[DSH] Cs2AlBr5 in P4/mmm: theoretical band gap = 5.7 eV
[rVV10] PdSe2Br6 in P-1, #2: theoretical band gap = 1.0 eV
[HSE] ZnIr2Sn2 intermetallic in P-3m1, #164, lattice fixed to that of MgIr2Sn2: theoretical band gap = 0.0 eV
[r2SCAN+SOC] iron palladium in I41/amd, #141, biaxially strained by +1% in the (001) plane: theoretical band gap = 0.0 eV